Calculations on an ordered monolayer of the amine C4H11N (R-NH2 → RNH2*, R = butyl) on bare rutile TiO2(110) (3.49 molecules per nm², 2 per cell) with rev-vdW-DF2 (remark: this kind of calculation missed its lab check; sensitive to the slab's thickness; such changes were mostly too negative) yield a work function shift ΔΦ on coating (vacuum-level step, excluding band bending) of -2.07 eV. With r²SCAN+rVV10 on rev-vdW-DF2 geometries, we obtain for an ordered monolayer of the sulfonic acid C6H6O3S (R-SO3H → RSO3* + ½ H2, R = phenyl) on clean Ta(110) single-crystal surface (5.21 molecules per nm², 2 per cell) (remark: this kind of calculation missed its lab check; such changes were mostly too negative; a packing with broken molecules is lower, so the layer may not last) a work function change upon coating of -3.11 eV. Calculations on an ordered monolayer of the phosphonic acid C10H6F17O3P (R-PO(OH)2 → RPO3* + H2, R = 1H,1H,2H,2H-perfluorodecyl) on bare Co(0001) (3.17 molecules per nm², 1 per cell) with BEEF-vdW on rev-vdW-DF2 geometries (remark: this kind of calculation missed its lab check; such changes were mostly too negative) yield a work function change upon coating of 0.15 eV. With r²SCAN+rVV10 on rev-vdW-DF2 geometries, we obtain for an ordered monolayer of the thiol C4H10S (R-SH → RS* + ½ H2, R = butyl) on clean ZrN(100) surface (3.82 molecules per nm², 2 per cell) (remark: this kind of calculation missed its lab check; such changes were mostly too negative) a work function change upon coating of 0.94 eV. Calculations on an ordered monolayer of the carboxylic acid C7H6O2 (R-COOH → RCOO* + ½ H2, R = phenyl) on clean Re(0001) single-crystal surface (3.81 molecules per nm², 2 per cell) with BEEF-vdW on rev-vdW-DF2 geometries (remark: this kind of calculation missed its lab check; such changes were mostly too negative; a ring has leant over, and binds through its carbons) yield a work function change upon coating of -1.37 eV. With optB88-vdW on rev-vdW-DF2 geometries, we obtain for an ordered monolayer of the phosphonic acid C10H6F17O3P (R-PO(OH)2 → RPO3H* + H*, R = 1H,1H,2H,2H-perfluorodecyl, H* on a surface anion) on unpassivated (010) face of β-Ga2O3 (1.46 molecules per nm², 1 per cell) (remark: this kind of calculation missed its lab check; such changes were mostly too negative; protons moved, so the layer isn't quite the equation's product) a work function shift ΔΦ on coating (vacuum-level step, excluding band bending) of -0.33 eV. Calculations on an ordered monolayer of the aminosilane C12H29NSi (O-H* + R-SiMe2(NMe2) → O-SiMe2R* + HNMe2, R = octyl) on OH-terminated 4H-SiC(0001), one OH per outermost Si atom (2.44 molecules per nm², 1 per cell) with rev-vdW-DF2 (remark: this kind of calculation missed its lab check; on the hexagonally stacked one of this polytype's two terraces; such changes were mostly too negative; the uncoated slab has two close forms, which differ in work function) yield a work function shift ΔΦ on coating (vacuum-level step, excluding band bending) of -0.19 eV. With rev-vdW-DF2, we obtain for an ordered monolayer of the carboxylic acid C5H10O2 (R-COOH → RCOO* + H*, R = butyl, H* on a surface anion) on bare tetragonal SrTiO3(001), TiO2-ended (3.3 molecules per nm², 1 per cell) (remark: this kind of calculation missed its lab check; such changes were mostly too negative) a work function shift ΔΦ on coating (vacuum-level step, excluding band bending) of -0.79 eV. With rev-vdW-DF2, we obtain for an ordered monolayer of the sulfonic acid C6H6O3S (R-SO3H → RSO3* + H*, R = phenyl, H* on a surface anion) on clean RuO2(110) surface (3.4 molecules per nm², 2 per cell) (remark: this kind of calculation missed its lab check; r2SCAN+rVV10's magnetism here may be an artefact; such changes were mostly too negative; without spin, though the layer may be magnetic) a work function change upon coating of -0.87 eV. Calculations on an ordered monolayer of the phosphonic acid C12H27O3P (R-PO(OH)2 → RPO3H* + H*, R = dodecyl, H* on a surface anion) on clean (001) surface of monoclinic ZrO2 (2.48 molecules per nm², 2 per cell) with BEEF-vdW on rev-vdW-DF2 geometries (remark: this kind of calculation missed its lab check; such changes were mostly too negative; the surface may rebuild to a lower form; protons moved, so the layer isn't quite the equation's product; includes a rearrangement of the surface) yield a work function shift ΔΦ on coating (vacuum-level step, excluding band bending) of -1.63 eV. With r²SCAN+rVV10 on rev-vdW-DF2 geometries, we obtain for an ordered monolayer of the phosphonic acid C10H6F17O3P (R-PO(OH)2 → RPO3H* + H*, R = 1H,1H,2H,2H-perfluorodecyl, H* on a surface anion) on bare rutile GeO2(110) (2.8 molecules per nm², 1 per cell) (remark: this kind of calculation missed its lab check; sensitive to the slab's thickness; such changes were mostly too negative) a work function shift ΔΦ on coating (vacuum-level step, excluding band bending) of -0.97 eV. With optB88-vdW on rev-vdW-DF2 geometries, we obtain for an ordered monolayer of the phosphonic acid C2H7O3P (R-PO(OH)2 → RPO3H* + ½ H2, R = ethyl) on clean Rh(111) single-crystal surface (4.6 molecules per nm², 2 per cell) (remark: this kind of calculation missed its lab check; such changes were mostly too negative; noisy by about 0.05 eV) a work function change upon coating of -2.36 eV. With BEEF-vdW on rev-vdW-DF2 geometries, we obtain for an ordered monolayer of the carboxylic acid C11H5F17O2 (R-COOH → RCOO* + ½ H2, R = 1H,1H,2H,2H-perfluorodecyl) on bare Pt(111) (3.75 molecules per nm², 1 per cell) (remark: this kind of calculation missed its lab check; such changes were mostly too negative) a work function change upon coating of 0.34 eV. With optB88-vdW on rev-vdW-DF2 geometries, we obtain for an ordered monolayer of the phosphonic acid C4H11O3P (R-PO(OH)2 → RPO3H* + ½ H2, R = butyl) on bare WC(0001), ending in W (4.55 molecules per nm², 1 per cell) (remark: this kind of calculation missed its lab check; such changes were mostly too negative; noisy by about 0.05 eV) a work function change upon coating of -2.89 eV. With r²SCAN+rVV10 on rev-vdW-DF2 geometries, we obtain for an ordered monolayer of the phosphonic acid C6H6F9O3P (R-PO(OH)2 → RPO3H* + H*, R = 1H,1H,2H,2H-perfluorohexyl, H* on a surface anion) on bare wurtzite ZnO(10-10) (1.99 molecules per nm², 1 per cell) (remark: this kind of calculation missed its lab check; such changes were mostly too negative) a work function shift ΔΦ on coating (vacuum-level step, excluding band bending) of -0.12 eV. Calculations on an ordered monolayer of the phosphonic acid C7H9O3P (R-PO(OH)2 → RPO3H* + ½ H2, R = benzyl) on bare Mo(110) (4.77 molecules per nm², 2 per cell) with r²SCAN+rVV10 on rev-vdW-DF2 geometries (remark: this kind of calculation missed its lab check; such changes were mostly too negative) yield a work function change upon coating of -2.39 eV. With r²SCAN+rVV10 on rev-vdW-DF2 geometries, we obtain for an ordered monolayer of the aminosilane C22H49NSi (O-H* + R-SiMe2(NMe2) → O-SiMe2R* + HNMe2, R = octadecyl) on Si(111), with one OH on each top Si atom (3.13 molecules per nm², 2 per cell) (remark: this kind of calculation missed its lab check; such changes were mostly too negative) a work function shift ΔΦ on coating (vacuum-level step, excluding band bending) of -0.26 eV. With BEEF-vdW on rev-vdW-DF2 geometries, we obtain for an ordered monolayer of the thiol C11H25NS (R-SH → RS* + H*, R = 11-aminoundecyl, H* on a surface anion) on clean (001) surface of monoclinic WO3 (1.84 molecules per nm², 1 per cell) (remark: this kind of calculation missed its lab check; such changes were mostly too negative; protons moved, so the layer isn't quite the equation's product) a work function shift ΔΦ on coating (vacuum-level step, excluding band bending) of -1.59 eV. With r²SCAN+rVV10 on rev-vdW-DF2 geometries, we obtain for an ordered monolayer of the alkene C14H25F3 (Ge-H* + R-CH=CH2 → Ge-CH2CH2R*, R = 12,12,12-trifluorododecyl) on 2×1 reconstruction of Ge(100) with one H at each end of every dimer (3.13 molecules per nm², 2 per cell) (remark: this kind of calculation missed its lab check; such changes were mostly too negative) a work function shift ΔΦ on coating (vacuum-level step, excluding band bending) of 0.38 eV. Calculations on an ordered monolayer of the sulfonic acid C4H10O3S (R-SO3H → RSO3* + ½ H2, R = butyl) on bare Cu(100) (3.94 molecules per nm², 1 per cell) with r²SCAN+rVV10 on rev-vdW-DF2 geometries (remark: this kind of calculation missed its lab check; such changes were mostly too negative) yield a work function change upon coating of -2.07 eV. With BEEF-vdW on rev-vdW-DF2 geometries, we obtain for an ordered monolayer of the carboxylic acid C5H10O2 (R-COOH → RCOO* + ½ H2, R = butyl) on clean Pd(111) single-crystal surface (3.81 molecules per nm², 1 per cell) (remark: this kind of calculation missed its lab check; r2SCAN+rVV10's magnetism here may be an artefact; such changes were mostly too negative) a work function change upon coating of -0.76 eV. Calculations on an ordered monolayer of the thiol C11H24OS (R-SH → RS* + ½ H2, R = 11-hydroxyundecyl) on clean NiAl(110) surface (4.33 molecules per nm², 1 per cell) with optB88-vdW on rev-vdW-DF2 geometries (remark: this kind of calculation missed its lab check; such changes were mostly too negative; noisy by about 0.05 eV) yield a work function change upon coating of -1.07 eV. With r²SCAN+rVV10 on rev-vdW-DF2 geometries, we obtain for an ordered monolayer of the alkyne C10H18 (R-C≡CH → RCC* + ½ H2, R = octyl) on clean RuAl(110) surface (5.32 molecules per nm², 2 per cell) (remark: this kind of calculation missed its lab check; r2SCAN+rVV10's magnetism here may be an artefact; such changes were mostly too negative) a work function change upon coating of -1.36 eV. Calculations on an ordered monolayer of the alkyne C14H26 (R-C≡CH → RCC* + ½ H2, R = dodecyl) on clean Ag(111) single-crystal surface (3.97 molecules per nm², 2 per cell) with BEEF-vdW on rev-vdW-DF2 geometries (remark: this kind of calculation missed its lab check; such changes were mostly too negative) yield a work function change upon coating of -1.19 eV.